Computed values

tetragonal MoAl2 in I4/mmm, No. 139
functional: GGA-PBEsol
mean atomic volume: 15.1 A^3/atom

trigonal Mg2CdO3 in P-3m1, No. 164
functional: GGA-PBEsol
mean atomic volume: 10.6 A^3/atom

orthorhombic Co7Ni in Pmm2, No. 25, biaxially strained by -1.5% in the (001) plane
functional: GGA-PBEsol
mean atomic volume: 10.1 A^3/atom

HfTiSi2 in Pmn21
functional: GGA-PBE
mean atomic volume: 16.0 A^3/atom

NbMoRu6 in P4/mmm
functional: GGA-PBE
mean atomic volume: 14.5 A^3/atom

hexagonal SbTaC2 in P6_3mc, No. 186
functional: LDA
remark: doubtful: it relaxed to a cell whose proportions differ from the given one's by over 8%
mean atomic volume: 17.5 A^3/atom

monoclinic Cu4In3AlO8 in C2/m, No. 12
functional: SevenNet-l3i5 (machine-learned potential)
mean atomic volume: 13.2 A^3/atom

CuAu-ordered GaInP2 in P-4m2
functional: GGA-PBEsol
mean atomic volume: 22.6 A^3/atom